First-principles data

Calculations on Mg<sub>2</sub>V<sub>4</sub>O<sub>9</sub> [C2/c, no. 15] with DFT (r2SCAN) yield a heat of formation of -2.7 eV atom⁻¹.
Calculations on B2AsP [P-4m2] with DFT (r2SCAN) yield a heat of formation of -0.3 eV atom⁻¹.
Calculations on Lu2BiO3Cl3 [P21/m] with PBE0 yield a heat of formation of -2.5 eV atom⁻¹.
With DFT (r2SCAN), we obtain for CaCo<sub>2</sub>Si<sub>2</sub> [P4/nmm, no. 129] a heat of formation of -0.4 eV atom⁻¹.
Calculations on NaBa<sub>2</sub>Y<sub>3</sub>Ag<sub>3</sub>Te<sub>9</sub> [Cmcm, no. 63] with DFT (PBEsol) yield a heat of formation of -1.1 eV atom⁻¹.
Calculations on In4SbAs3 [Pmn21] with r²SCAN+rVV10 yield a heat of formation of -0.3 eV atom⁻¹.
Calculations on CsTi<sub>27</sub>Mo<sub>6</sub>C<sub>30</sub>O<sub>6</sub> [P-31m, no. 162] with DFT (r2SCAN) yield a heat of formation of -1.2 eV atom⁻¹.
Calculations on Ba<sub>23</sub>PdMo<sub>8</sub>O<sub>48</sub> [P4/m, no. 83] with r²SCANh yield a heat of formation of -2.7 eV atom⁻¹.